First-principles data

TaB2 [P6/mmm, No. 191], vacancy-mediated chromium diffusion, Ta-site substitutional–vacancy pair, vacancy also on the Ta site by PBEsol on r²SCAN geometries (remark: not checked against measurements; activation energies built on it missed their lab check) → in-plane migration barrier, (001) plane 5.41 eV, upper bound on the barrier to 3D long-range migration, Em 8.30 eV, peak energy of the highest impurity–vacancy exchange step, measured from the most strongly bound impurity–vacancy pair 3.01 eV